Simulation summary

SbNi$_8$CuSn$_2$ (P3m1, trigonal) / HSE06 / calculated band gap E$_g$: 0.00 eV
Si2HCl5 (P21/c), at 1 GPa / HSEsol / calculated band gap E$_g$: 5.81 eV
U$_3$ReO$_{12}$ (Im$\bar{3}$m, cubic), +2.25% (110) biaxial strain / HSE06 (remark: doubtful) / calculated band gap E$_g$: 0.81 eV
Co$_8$Pt (I4/mmm, tetragonal), at the lattice parameters of Co$_8$Ni / HSE12s (remark: doubtful: it relaxed to a cell whose proportions differ from the given one's by over 8%) / calculated band gap E$_g$: 0.00 eV
Pd$_2$Sb (Cmc2$_1$, orthorhombic) / HSE06 / calculated band gap E$_g$: 0.00 eV
ordered Mg$_{0.25}$Zn$_{0.25}$Hg$_{0.5}$Te (I$\bar{4}$2m, tetragonal), +3% (001) biaxial strain, out-of-plane dimension fixed / PBEsol / calculated band gap E$_g$: 0.20 eV
ordered AlGaS$_{2.5}$Se$_{0.5}$ (C2, monoclinic), +1.5% (001) biaxial strain, out-of-plane dimension fixed / HSE06 / calculated band gap E$_g$: 2.00 eV
AgGe2Te3 (C2/c), +2% biaxial strain in the (010) plane / SCAN+rVV10 / calculated band gap E$_g$: 0.00 eV
LaPtBiO (P4/nmm, tetragonal) / HSE06 / calculated band gap E$_g$: 0.00 eV
Pt$_7$Ni$_5$ (Pmm2, orthorhombic), +2% (010) biaxial strain / HSE12 / calculated band gap E$_g$: 0.00 eV
Cs$_2$NiBi$_2$ (Cmcm, orthorhombic) / HSE06 / calculated band gap E$_g$: 0.96 eV
VSn$_3$Se$_5$Te$_3$ (P3m1, trigonal) / HSE03 / calculated band gap E$_g$: 0.00 eV
ordered Si$_{0.5}$Sn$_{0.5}$ (F$\bar{4}$3m, cubic), +0.75% (111) biaxial strain / GW (G0W0@r²SCAN) / calculated band gap E$_g$: 0.92 eV
K2MgCl2I2 (I4/mmm) / r2SCAN / calculated band gap E$_g$: 4.35 eV
ordered GaTa$_{0.25}$Nb$_{0.75}$O$_4$ (C2, monoclinic), -1.2% uniaxial deformation along [001] / HSE06 / calculated band gap E$_g$: 4.88 eV
SrTiH$_4$ (R$\bar{3}$m, rhombohedral) / r²SCAN+SOC / calculated band gap E$_g$: 0.00 eV